Simulation summary

* SnPt<sub>8</sub> [I4/mmm, #139], (001) facet, film 5.9 angstroms in thickness: HSE06 hybrid DFT (remark: doubtful: it includes the strain energy of another functional's geometry) surface energy γ 1.83 J/m2
* Ni<sub>2</sub>CoWSi<sub>5</sub> [P3m1, #156], (11-20) facet, film 3.7 angstroms in thickness: r2SCAN meta-GGA surface energy γ 1.83 J/m2
* Al<sub>2</sub>Ir<sub>3</sub>Mn [P-3m1, #164], (10-10) facet, film 3.7 angstroms in thickness: optB88-vdW (remark: doubtful: it includes the strain energy of another functional's geometry) surface energy γ 2.69 J/m2
* NbSr<sub>2</sub>N<sub>3</sub> [C2/c, #15], (001) facet, film 18.7 angstroms in thickness: r2SCAN+SOC (remark: doubtful: it includes the strain energy of another functional's geometry) surface energy γ 0.97 J/m2
* TaMg<sub>2</sub>N<sub>3</sub> [C2/m, #12], (010) facet, film 13.9 angstroms in thickness: PET-MAD-S 1.6 (machine-learned potential) surface energy γ 3.33 J/m2
* (11-20) BaPdSbO6 surface [No. 149], film thickness 5.3 Å: DFT (PBEsol) surface energy γ 1.00 J/m2
* RhCa<sub>3</sub>Sr [P-1, #2], (001) facet, film 7.0 angstroms in thickness: SCAN+rVV10 (remark: doubtful: it includes the strain energy of another functional's geometry) surface energy γ 0.57 J/m2
* Cu<sub>2</sub>Pd<sub>3</sub>Mg [P-3m1, #164], (10-10) facet, film 11.1 angstroms in thickness: HSE06 hybrid DFT (remark: doubtful: it includes the strain energy of another functional's geometry) surface energy γ 1.53 J/m2
* Ca3YHf2As6 [C2/m], (010) surface, 11.9 Å film: MACE-MPA-0 (machine-learned potential) surface energy γ 0.95 J/m2
* Pd<sub>6</sub>Ge<sub>2</sub>S [P-62m, #189], (10-10) facet, film 12.0 angstroms in thickness: HSE12s (remark: doubtful: it includes the strain energy of another functional's geometry) surface energy γ 1.28 J/m2
* CrAsTe [P213], (001) surface, 12.5 Å film: PET-OMat-S (machine-learned potential) surface energy γ 0.59 J/m2
* Zn<sub>3</sub>S<sub>2</sub>Se [P31m, #157], (10-10) facet, film 11.5 angstroms in thickness: SevenNet-0 (machine-learned potential) surface energy γ 0.35 J/m2
* La2PtSe [P63/mmc], (11-20) surface, 6.2 Å film: PET-OMAD-S (machine-learned potential) surface energy γ 0.82 J/m2
* Y5Cu4Ga [P4/mmm], (110) surface, 9.7 Å film: DFT (PBEsol) surface energy γ 1.19 J/m2
* Zr3Se [I-4], (110) surface, 7.8 Å film: PET-OMat-S (machine-learned potential) surface energy γ 1.18 J/m2
* TlF<sub>3</sub> [Pnma, #62], (010) facet, film 10.6 angstroms in thickness: PET-MAD-S 1.6 (machine-learned potential) surface energy γ 0.32 J/m2
* BiSnAu<sub>2</sub> [Pmmn, #59], (100) facet, film 6.6 angstroms in thickness: r2SCAN+SOC (remark: doubtful: it includes the strain energy of another functional's geometry) surface energy γ 0.62 J/m2
* Cd<sub>3</sub>Mg<sub>2</sub>Se<sub>2</sub>Te<sub>3</sub> [Cm, #8], (010) facet, film 8.9 angstroms in thickness: PBEsol+D3(BJ) (remark: doubtful: it includes the strain energy of another functional's geometry) surface energy γ 0.53 J/m2
* ZnAuMg<sub>6</sub> [I4/mmm, #139], (100) facet, film 4.6 angstroms in thickness: vdW-DF-C09 (remark: doubtful: it includes the strain energy of another functional's geometry) surface energy γ 1.08 J/m2
* AlZnLa [C2/m, #12], (110) facet, film 11.8 angstroms in thickness: PET-OMat-S (machine-learned potential) surface energy γ 1.18 J/m2
* Sr2Pd [I4/mcm], (100) surface, 7.4 Å film: HISS (remark: doubtful: it includes the strain energy of another functional's geometry) surface energy γ 0.26 J/m2
* Ti4CrGa3 [I4/mmm], (100) surface, 10.7 Å film: AM05 (remark: doubtful: it includes the strain energy of another functional's geometry) surface energy γ 2.00 J/m2
* CdMgSSe [P3m1, #156], (11-20) facet, film 6.3 angstroms in thickness: mBEEF (remark: doubtful: it includes the strain energy of another functional's geometry) surface energy γ 0.45 J/m2
* Po [Pm-3m, #221], (110) facet, film 11.7 angstroms in thickness: DFT (PBEsol) surface energy γ 0.35 J/m2
* ScLiK<sub>2</sub>Cl<sub>6</sub> [I4/m, #87], (100) facet, film 10.3 angstroms in thickness: HISS (remark: doubtful: it includes the strain energy of another functional's geometry) surface energy γ 0.28 J/m2
* vacancy-ordered double perovskite ZrRb<sub>2</sub>Cl<sub>6</sub>, (111) facet, film 17.5 angstroms in thickness: r2SCAN+rVV10 surface energy γ 0.15 J/m2
* AlCuAg [P2<sub>1</sub>/m, #11], (001) facet, film 8.2 angstroms in thickness: MACE-MPA-0 (machine-learned potential) surface energy γ 1.30 J/m2
* RuCaAsF [P4/nmm, #129], (100) facet, film 12.1 angstroms in thickness: DFT (PBEsol) surface energy γ 1.37 J/m2
* Cu<sub>3</sub>NiPt<sub>2</sub> [I4<sub>1</sub>/amd, #141], (001) facet, film 22.0 angstroms in thickness: r2SCAN+rVV10 surface energy γ 2.27 J/m2
* Sc2Pd2Ag [P4/mbm], (100) surface, 11.0 Å film: HISS (remark: doubtful: it includes the strain energy of another functional's geometry) surface energy γ 1.43 J/m2
* AlW<sub>5</sub>Ta<sub>6</sub> [Immm, #71], (001) facet, film 6.8 angstroms in thickness: DFT (PBEsol) surface energy γ 3.24 J/m2
* Sn<sub>2</sub>Cu<sub>4</sub>Sr [I4/mcm, #140], (101) facet, film 8.4 angstroms in thickness: r2SCAN meta-GGA surface energy γ 0.97 J/m2